First-principles data

formula, system, theory, remark, result
gas-phase oxidative addition Mo(CH2CHCH2)Cp(CO) + SiH2Cl2 → MoH(CH2CHCH2)(SiHCl2)Cp(CO), -, transition-state theory with Eckart tunneling on PBE0-D3(BJ)//ωB97X-D3(BJ), the same calculation in ωB97M-V missed its lab check on rates; may be far slower at low pressure, "log10 of the rate constant in cm³ molecule⁻¹ s⁻¹ (100 °C, high-pressure limit) -15.7; log10 of the rate constant in cm³ molecule⁻¹ s⁻¹ (200 °C, high-pressure limit) -15.6; log10 of the rate constant in cm³ molecule⁻¹ s⁻¹ (300 °C, high-pressure limit) -15.6; log10 of the rate constant in cm³ molecule⁻¹ s⁻¹ (400 °C, high-pressure limit) -15.6"
"AlMe2Cl adsorbed on bare TiN(111), ending in Ti", "molecular adsorbate, areal density 1.08 nm⁻²", r2SCAN+rVV10, "the slab's magnetism is unchecked; the slab's magnetism is probably much exaggerated; at best metastable, as a reacted form is lower in r2SCAN+rVV10", shortest bond from adsorbate Al to surface Ti 2.65 Å; shortest bond from adsorbate C to surface Ti 2.38 Å; shortest bond from adsorbate H to surface Ti 2.01 Å; largest change in Al-C bond length on adsorption 0.173 Å; largest change in C-H bond length on adsorption 0.149 Å